## Li3Mn4CuP4 (space group P-42m), transition: Néel
r2SCAN fit to orders results
Curie-Weiss temperature by the fit to orders: -2551 K

## copper aluminum phosphide (Cu4AlP2) (space group Amm2)
r2SCAN+rVV10 results
density: 5.52 g/cm³
energy above competing phases: 23 meV/atom
cohesive energy: 4.15 eV/atom
states at Fermi level: 0.25 per eV per atom